DFT results

| compound | system | method | remark | result |
|---|---|---|---|---|
| ZrF7³⁻ (aq) | capped octahedral, singlet | ωB97M-V/SMD//B3LYP-D4 with no outer waters | - | orbital energy of the HOMO -10.691 eV; E_LUMO (possibly a diffuse state) 1.088 eV; ΔG_solv (implicit solvent) -1822.2 kJ/mol; dipole moment about the center of mass 1.06 D |
| reaction MoCl5* + Si* → MoCl4* + SiCl* on Si-terminated hexagonal MoSi2(10-11) | - | harmonic transition-state theory on r2SCAN+rVV10//rev-vdW-DF2 | the same calculation in rev-vdW-DF2 missed its lab check on barriers; the surface itself rearranges | log10 of the forward rate constant in site⁻¹ s⁻¹ at 200 °C and unit coverages -1.7; log10 of the forward rate constant in site⁻¹ s⁻¹ at 300 °C and unit coverages 0.9; log10 of the forward rate constant in site⁻¹ s⁻¹ at 400 °C and unit coverages 2.7; log10 of the reverse rate coefficient in s⁻¹ per surface site at 300 °C, for unit coverages of the reacting species -2.1 |
| bare TiN(100) | tricarbonyl(trimethylenemethane)ruthenium adsorbed on a full inhibitor layer of trichloro(propyl)silane (bound by Si(nPr)Cl3 → SiC3H7Cl2* + Cl*; 1.7 per nm²), 1.78 nm² cell | transition-state theory on rev-vdW-DF2//r2SCAN+rVV10 | not checked against measurements; with estimated vibrations | Arrhenius activation energy of molecular desorption at 250 °C 0.90 eV; log10 of the rate coefficient for molecular desorption in s⁻¹ at 150 °C 8.6; log10 of the rate coefficient for molecular desorption in s⁻¹ at 250 °C 10.6; log10 of the rate coefficient for molecular desorption in s⁻¹ at 350 °C 12.0 |
| aqueous cleavage of the Si-O bond of Si(OH)3-OH by two HF | 3 further explicit waters, etchant at 1 mol/L, its parts already together, associative path | DLPNO-CCSD(T)/CBS//B3LYP-D4 plus ωB97M-V/SMD solvation | this method missed its lab check; the change with temperature is unreliable | decadic logarithm of the Eyring–Polanyi rate per bond in s⁻¹ at 80 °C with the pre-formed etchant complex at 1 mol dm⁻³ 1.6 |